Computed values

OH- and NH-terminated β-Si3N4(0001) (6.0 OH/nm², 6.0 NH/nm²), reaction Mo(C6H6)2 → Mo(C6H6)* + C6H6, 1.50 nm² supercell, gas pressure 10 Pa by transition-state theory on rev-vdW-DF2//r²SCAN+rVV10 (remark: this method missed its lab check on sticking probabilities; a lower path may exist; an upper limit; from a constrained structure, not a true saddle; the slab has a lower form; with estimated vibrations) -> log10 of the rate constant of the reaction from the adsorbed state in s⁻¹ (250 °C) -15.5
α-Al2O3 (0001), hydroxylated to 15.3 bridging OH per nm², with 5.8 HF adsorbed per nm², 1.37 nm² surface cell by rev-vdW-DF2//r²SCAN+rVV10 (remark: a rebuilt layer, which a real surface needn't reach) -> shift of the vacuum level from the unmodified surface (against the potential deep in the slab) 1.36 eV
zinc-blende Ge0.5Si0.5, calcium dopant on a silicon site, ordered supercell, defect charge -2, Ca displaced from the lattice site after relaxation, defect density 1e20 cm^-3, excluding scattering by free carriers by HSE06 (partly with r²SCAN force constants) + T-matrix and Boltzmann transport (remark: the same calculation in r2SCAN missed its lab check on dopants that give free carriers; from a small supercell, whose images affect the defect strongly; the real, disordered material conducts heat much less well) -> mean phonon-defect scattering rate from the mass change alone (0.5 THz) 0.00026 ns⁻¹, mean phonon-defect scattering rate from the mass change alone (1 THz) 0.0044 ns⁻¹, mean phonon-defect scattering rate from the mass change alone (1.5 THz) 0.026 ns⁻¹, mean phonon-defect scattering rate from the mass change alone (2 THz) 0.11 ns⁻¹, mean phonon-defect scattering rate from the mass change alone (3 THz) 1.5 ns⁻¹, mean phonon-defect scattering rate from the mass change alone (4 THz) 1.3 ns⁻¹
melt-quenched amorphous InGaZnO4 (quench rate 3 K/ps), O atom (bonded to 3 In; to 3 In and 1 Zn without the defect; 2.19 Å from the defect) at an O vacancy (charge +2; the missing O was bonded to 2 In, 1 Ga and 1 Zn; nearest metals In at 2.0 Å, Zn at 2.1 Å, Ga at 2.3 Å, In at 2.8 Å and In at 2.8 Å) by r²SCAN (remark: not checked against measurements; a learned potential made the glass; includes a lasting rearrangement of the glass; without the cell's charged background, about 0.2 eV higher per unit of positive charge; with the core hole its sign may differ) -> initial-state O 1s binding-energy shift (relative to its element's mean in the defect-free film) 0.23 eV, initial-state O 1s binding-energy shift (relative to the same atom without the defect) 0.08 eV
aqueous-phase [Au(C6H5N3)(H2O)]+, linear, singlet, ligand bound by 1 ring N, protonated at ring N; ligand, in any protonation state: benzotriazole by ωB97M-V/SMD//B3LYP-D4 with no outer waters -> Wiberg bond order from Au to the ligand's ring N 0.45, Wiberg bond order from Au to water 0.28
the reaction CHCHCHC* + O* → CCHCHC* + OH* on Mo(110) by rev-vdW-DF2 (remark: this method missed its lab check) -> activation barrier from the separately adsorbed reactants 1.34 eV
O vacancy near the nitrided SiO2/4H-SiC interface (polar faces), in amorphous SiO2, 1.5 Å from interface 2 (nitrided SiO2 on C-face 4H-SiC(000-1)), site bonded to 2 Si by r²SCAN (remark: one site in one model; shallow levels aren't counted) -> stable charge with the Fermi level at the VBM of 4H-SiC 2 e, stable charge with the Fermi level at the CBM of 4H-SiC 0.00 e
reaction RuF2* + H* → RuF* + HF* on Ru/Si-terminated CsCl-type RuSi(110) by harmonic transition-state theory on r²SCAN+rVV10//rev-vdW-DF2 (remark: the same calculation in rev-vdW-DF2 missed its lab check on barriers) -> log10 of the forward rate constant in s⁻¹ (200 °C, per site at unit coverages) 3.6, log10 of the forward rate constant in s⁻¹ (300 °C, per site at unit coverages) 5.3, log10 of the forward rate constant in s⁻¹ (400 °C, per site at unit coverages) 6.5, log10 of the backward rate constant in s⁻¹ (300 °C, per site at unit coverages) 6.0
baddeleyite (zirconia), iron dopant on a zirconium site, charge state -1, total spin 5/2, approximate point group C1 by HSE -> net spin on all the Fe atoms 4.31 electrons, net spin on all the O atoms 0.66 electrons, net spin on all the Zr atoms 0.03 electrons
AlMe3 adsorbed on bare wurtzite ZnO(10-10), molecular adsorption, coverage 0.75 nm⁻² by rev-vdW-DF2//r²SCAN+rVV10 (remark: not checked against measurements; counts from the monomer, though the vapour can be largely dimers; at best metastable, as a reacted form is lower in r2SCAN+rVV10) -> adsorption energy (negative if bound) -2.15 eV
F on O's site in a stack of orthorhombic Hf0.5Zr0.5O2 between TiN(111) electrodes, 1.1 Å from the electrode's outer plane at interface 1, at a site bonded to 3 Ti + 1 Zr, 6.3×10¹³ per cm² by LAK (remark: one site in one model; includes another atom's leaving its site; far spins add noise; not checked against measurements) -> formation energy at the electrode's Fermi level (against F2 molecules and O2 molecules) 0.52 eV
4H-silicon carbide (space group P63mc), cobalt interstitial defect, total magnetization (μB): 1 for q = 0, 0 for q = -1 by r²SCAN + one-dimensional multiphonon theory with HSE06 coupling (remark: one charge is never the lowest (negative U); from an extrapolated curve; other routes probably dominate; depends on where the coupling is taken; such values missed their lab check badly, and real capture can be far faster) -> direct multiphonon capture cross-section at 300 K (hole capture at charge -1) 2.5e-20 cm²
gas-phase dissociation IrCp(py) → Ir(py) + Cp, py: pyridine by ωB97M-V//ωB97X-D3(BJ) (remark: not checked against measurements) -> bond dissociation energy at 0 K 5.10 eV
clean TiN (100) facet, reaction Mo(PhEt)2 → C16H19Mo* + H* (by C-H scission, on the surface's metal atoms; Mo(PhEt)2 = bis(ethylbenzene)molybdenum) at a full inhibitor layer of pyridine (bound by pyridine → C5H4N* + ½ H2; 4.5 per nm²), less one molecule per cell,, 1.78 nm² supercell, gas pressure 10 Pa by transition-state theory on r²SCAN+rVV10 (remark: not checked against measurements; an unconfirmed saddle; other bonds change too; with estimated vibrations) -> log10 of the reverse rate constant in s⁻¹ (250 °C) -1.9
CoCp2 adsorbed on hydroxylated monoclinic HfO2(-111), with 2.3 terminal OH and 2.3 bridging OH per nm², coverage 0.76 per nm², intact by r²SCAN+rVV10 (remark: not checked against measurements) -> adsorption energy (negative if bound) -1.00 eV
gas-phase dissociation Si(NMe2)2 → Si(NMe2) + NMe2 by B2GP-PLYP-D3(BJ)//ωB97X-D3(BJ) (remark: not checked against measurements) -> bond dissociation energy at 0 K 3.52 eV
Ruddlesden-Popper Ba2TiO4, (001) film at +2% biaxial strain, space group Cmcm by DFT-LDA (remark: not checked against measurements) -> strain energy relative to the stress-free cell 48.5 meV per formula unit, mean in-plane stress (positive if tensile) 3.3 GPa
zinc-blende GaP (space group F-43m), W on Ga's site, charge -1, no free-carrier scattering, 1e20 defects/cm³ by PBEsol (partly with r²SCAN force constants) + T-matrix and Boltzmann transport (remark: the same calculation in r2SCAN missed its lab check on dopants that give free carriers; the defect's scattering is probably a little low; from a small supercell, whose images affect the defect strongly) -> reduction of the lattice thermal conductivity at 300 K 62 %, added thermal resistivity at 300 K 17 m K/kW
amorphous In-Zn oxide (In:Zn = 1:3), Zn atom (bonded to 4 O; 3.84 Å from the defect) at interstitial H (charge -1; as H on metal; nearest metals Zn at 1.6 Å, Zn at 1.8 Å, In at 2.2 Å, Zn at 2.6 Å and Zn at 3.4 Å) by r²SCAN (remark: not checked against measurements; a learned potential made the glass; usually not the lowest form at this charge; includes a lasting rearrangement of the glass; without the cell's charged background, about 0.2 eV higher per unit of positive charge; with the core hole its sign may differ) -> initial-state Zn 1s binding-energy shift (relative to its element's mean in the defect-free film) -0.35 eV, initial-state Zn 1s binding-energy shift (relative to the same atom without the defect) -0.01 eV
free-standing (010) slab of polar orthorhombic (Pca21) Hf0.5Zr0.5O2 with 6 cation layers, bare slab strained biaxially to +3%, with c as the polar axis and Hf planes alternating with Zr planes by r²SCAN+rVV10 (remark: not checked against measurements) -> mean bond length of O bound to 2 cations (at the surface) 1.98 Å, mean Bader charge of O bound to 2 cations (at the surface) -1.21 e, mean bond length of O bound to 4 cations (at the surface) 2.26 Å, mean Bader charge of O bound to 4 cations (at the surface) -1.38 e
gas-phase protolysis CoCp(CO)2 + HCl → CoCl(CO)2 + CpH by transition-state theory with Eckart tunneling on r²SCAN-D4//ωB97X-D3(BJ) (remark: the same calculation in ωB97M-V missed its lab check on rates; needs a change of spin, so may be far slower) -> log10 of the rate constant in cm³ molecule⁻¹ s⁻¹ (100 °C, triplet path, high-pressure limit) -25.1, log10 of the rate constant in cm³ molecule⁻¹ s⁻¹ (200 °C, triplet path, high-pressure limit) -22.4, log10 of the rate constant in cm³ molecule⁻¹ s⁻¹ (300 °C, triplet path, high-pressure limit) -20.6, log10 of the rate constant in cm³ molecule⁻¹ s⁻¹ (400 °C, triplet path, high-pressure limit) -19.3
AlBrCl2* → AlBrCl* + Cl* on the Al-terminated Al3Ti(110) surface by optB88-vdW//rev-vdW-DF2 (remark: the same calculation in rev-vdW-DF2 missed its lab check) -> activation barrier from the adsorbed reactant 0.23 eV, energy of the transition state relative to the gas-phase reactant -1.87 eV
the gas-phase dissociation GaF3(CO)⁺ (in loosely held pieces) → GaF3⁺ + CO by ωB97M-V//ωB97X-D3(BJ) (remark: not checked against measurements; unsure, as CCSD(T) disagrees; DFT may falsely share the charge between the ion's pieces) -> dissociation energy at 0 K 1.89 eV
an isolated pair of neutral Al and Xe atoms, lowest electronic state found, the interaction energy over the bare nuclei's repulsion by scalar-relativistic r²SCAN (remark: not checked against measurements) -> screening function (0.25 Å apart) 0.185, screening function (0.3 Å apart) 0.148, screening function (0.35 Å apart) 0.120, screening function (0.4 Å apart) 0.0964, screening function (0.45 Å apart) 0.0787, screening function (0.5 Å apart) 0.0652
clean Al(111), surface Al atom (bonded to 5 Al, and to Cl and Mo of the adsorbate; 1.4 Å above the adsorbate-free surface's top heavy atom; one of 3 alike) beside the adsorbed product of the step MoCl4* → MoCl3* + Cl* (earlier: MoCl5 dissociates at its bond to Cl), adsorption density 0.91 nm⁻² by RPBE ΔSCF on r²SCAN+rVV10 geometries (remark: its lab check passed, but had no case like this; the product may have lower forms) -> core-level Al 2p3/2 binding energy (from the Fermi level, calibrated to one measured line) 73.05 eV, core-level Al 2p3/2 binding-energy shift (relative to the substrate's own line) 0.41 eV
GeSbTi (space group P4/nmm), r2SCAN-relaxed structure by LAK -> product ρλ of resistivity and mean free path (constant mean free path, along a) 12.7 ×10⁻¹⁶ Ω m², product ρλ of resistivity and mean free path (constant mean free path, along c) 48.1 ×10⁻¹⁶ Ω m², product ρλ of resistivity and mean free path (constant mean free path, from the conductivity's mean over directions) 16.8 ×10⁻¹⁶ Ω m²
aqueous cleavage of the Si-O bond of SiH-O at a corner of the cage Si4O6, whose other corners bear H (a cluster model of hydrogen silsesquioxane) by acid hydrolysis with H3O⁺, 3 additional explicit water molecules, 1 M etchant, associative mechanism by PBE0-D3(BJ)/SMD//B3LYP-D4 (remark: this method missed its lab check; the change with temperature is unreliable; probably too high, as the hydronium must stay beside the bond) -> log10 of the Eyring rate per bond in s⁻¹ (80 °C, 1 mol/L of etchant) 1.8, log10 of the Eyring rate per bond in s⁻¹ (160 °C, 1 mol/L of etchant) 2.0
LaNi9Si2 (space group I41/amd), r2SCAN-relaxed structure by r²SCAN+SOC + Boltzmann transport with a constant relaxation time (remark: the same calculation in r2SCAN missed its lab check on Hall coefficients for a constant mean free path; so anisotropic that a polycrystal's value can lie far from the mean) -> ordinary weak-field Hall coefficient at 295 K (negative if electron-like) (field along a) 1.04 ×10⁻¹⁰ m³/C, ordinary weak-field Hall coefficient at 295 K (negative if electron-like) (field along c) -3.40 ×10⁻¹⁰ m³/C, ordinary weak-field Hall coefficient at 295 K (negative if electron-like) (averaged over directions) -0.438 ×10⁻¹⁰ m³/C
amorphous oxide with a metal composition of In:Ga:Zn = 3:1:1, In atom (bonded to 6 O at 2.12 to 2.40 Å), pristine, quenched model 4 by r²SCAN with semicore states (remark: such values missed their lab check, which had only other elements; a learned potential made the glass) -> quadrupole coupling C_Q of ¹¹⁵In 209 MHz
elementary step Si3H8* → SiH3SiHSiH3* + H* on the Ni-terminated (100) surface of δ-Ni2Si (axes b < a < c) by harmonic transition-state theory on rev-vdW-DF2 (remark: this method missed its lab check on barriers; a bond is so stretched that an adsorbate may be little more than its pieces; the barrier may be too low, as DFT didn't follow the whole path; it probably has a faster way to split) -> log10 of the backward rate constant in s⁻¹ (300 °C, per site at unit coverages) 2.7
first transition state in the aqueous cleavage of the Si-O bond of Si(OH)-O at a corner of the prism Si6O9, on the edge between its two triangles, whose other corners bear H (a cluster model of SiO2) by acid hydrolysis with H3O⁺, 3 further explicit waters, etchant at 1 mol/L, associative path; at this point: Si-O forms by ωB97M-V/SMD//B3LYP-D4 -> Si-O Wiberg bond order (bond to the leaving group) 0.69, intrinsic atomic orbital charge on the central Si 1.91 e, intrinsic atomic orbital charge on the leaving O -1.00 e, Si-O Wiberg bond order (forming bond) 0.17
vacant O site in amorphous Ga–Zn oxide (Ga:Zn = 2:1), 168-atom model no. 8 by r²SCAN + transition-state theory (remark: a learned potential made the glass; not checked against measurements; corrected for the glass's own relaxation) -> log10 of the defect's diffusivity in cm²/s (at 100 °C, Fermi level at the conduction band minimum, with trapping at charge 0) -27.1, log10 of the defect's diffusivity in cm²/s (at 200 °C, Fermi level at the conduction band minimum, with trapping at charge 0) -21.6, log10 of the defect's diffusivity in cm²/s (at 300 °C, Fermi level at the conduction band minimum, with trapping at charge 0) -18.0, log10 of the defect's diffusivity in cm²/s (at 400 °C, Fermi level at the conduction band minimum, with trapping at charge 0) -15.5